Computed values

- SnGeSeTe (space group R3m), Sb(Te), 1 in 7: DFT (LDA) (remark: doubtful: it includes the strain energy of another functional's geometry) substitution energy 0.57 eV
- InGa₅P₂As₄ (space group P3m1), Zn(Ga) (site 5 of 5), 1 in 15: PBE+D3 (remark: doubtful: it includes the strain energy of another functional's geometry) substitution energy 0.68 eV